Formula, Symmetry, Functional, Result
CsRb₂Ag₃P₂, R3̄m, r²SCAN+rVV10, electron effective mass mn* (density of states) 0.36 m0; conduction-band effective DOS at 300 K 5.4e+18 per cm³; spacing of the two lowest CBs 0.52 eV; hole effective mass mh* 0.91 m0; hole density-of-states effective mass 1.8 m0; effective DOS Nv (T = 300 K) 6.3e+19 per cm³
KMnP, P4/nmm, r²SCAN+rVV10, electron effective mass mn* (density of states) 3.7 m0; conduction-band effective DOS at 300 K 1.8e+20 per cm³; CB1–CB2 separation within the CBM spin channel 0.00 eV; hole effective mass mh* 0.77 m0; hole density-of-states effective mass 2.8 m0; effective DOS Nv (T = 300 K) 1.2e+20 per cm³
Rb₂RaTa₂O₇, I4/mmm, r2SCAN, electron effective mass mn* (density of states) 1.2 m0; conduction-band effective DOS at 300 K 3.5e+19 per cm³; spacing of the two lowest CBs 0.04 eV; hole effective mass mh* 2.8 m0; hole density-of-states effective mass 5.4 m0; effective DOS Nv (T = 300 K) 3.1e+20 per cm³
Tutton salt Rb₂Mg(SeO₄)₂·6H₂O, -, r2SCAN, electron effective mass mn* (density of states) 0.62 m0; conduction-band effective DOS at 300 K 1.2e+19 per cm³; spacing of the two lowest CBs 0.54 eV; hole density-of-states effective mass 33 m0; effective DOS Nv (T = 300 K) 4.7e+21 per cm³; energy separation between the two highest valence bands 0.00 eV
K₃YbSi₂O₇, P6₃/mcm, r2SCAN, electron effective mass mn* (density of states) 16 m0; conduction-band effective DOS at 300 K 1.6e+21 per cm³; CB1–CB2 separation within the CBM spin channel 0.00 eV; hole density-of-states effective mass 21 m0; effective DOS Nv (T = 300 K) 2.3e+21 per cm³; energy offset ΔE to the next same-spin valence band 0.00 eV
HgInS, C2/m, r²SCAN+rVV10, electron effective mass mn* (density of states) 0.70 m0; conduction-band effective DOS at 300 K 1.5e+19 per cm³; spacing of the two lowest CBs 0.95 eV; hole effective mass mh* 0.28 m0; hole density-of-states effective mass 0.51 m0; effective DOS Nv (T = 300 K) 9.1e+18 per cm³
Ba₂LaCu₂NbO₈, I4/mcm, r2SCAN, electron effective mass mn* (density of states) 1.7 m0; conduction-band effective DOS at 300 K 5.4e+19 per cm³; CB1–CB2 separation within the CBM spin channel 0.02 eV; hole effective mass mh* 0.65 m0; hole density-of-states effective mass 3.2 m0; effective DOS Nv (T = 300 K) 1.4e+20 per cm³
CsCdNpSe₃, Cmcm, r²SCAN+rVV10, electron effective mass mn* (density of states) 1.0 m0; conduction-band effective DOS at 300 K 2.5e+19 per cm³; CB1–CB2 separation within the CBM spin channel 0.09 eV; energy distance to the bottom of the conduction band of opposite spin 0.04 eV; hole effective mass mh* 1.1 m0; hole density-of-states effective mass 2.8 m0